First-principles data

According to rev-vdW-DF2 on r²SCAN+rVV10 geometries, single Ag atom on freestanding 1H-WSe2 monolayer with two adjacent Se column vacancies (four Se atoms missing) (remark: not checked against measurements) has an out-of-plane migration barrier through the layer from the landing site of 2.10 eV.
At the HSE06 level, the P–P complex (P_Si–P_Si) in beta-Si3N4 (most favourable atomic arrangement for each defect charge) (remark: not checked against measurements) shows a transition level ε(0/-2) measured from the VBM of 4.59 eV, a rate of change with pressure of ET − EV for the (0/-2) level of 17 meV/GPa and a pressure dependence of the (0/-2) level depth below EC, d(EC − ET)/dP of -3 meV/GPa.